Simulation summary

crystal & system & method & remark & bond length C-F [Å] & shortest bond length C-C [Å] & longest bond length C-C [Å] & bond length C-Si (to the surface) [Å] & height above the adsorbate-free surface's top heavy atom [Å] \\
\hline
Si(100)-2×1 surface saturated with H–Si–Si–NH2 dimers, all oriented the same way within a row & C atom (in C4F6; bonded to F and 2 C, and to Si of the surface; one of 2 alike) of reacted hexafluorobutadiene (turned into C4H4F6N2 (with H4N2 from the slab, on Si)), adsorption density 0.85 nm⁻² & r2SCAN+rVV10 & other products may be lower & 1.40 & 1.54 & 1.56 & 2.03 & 0.0 \\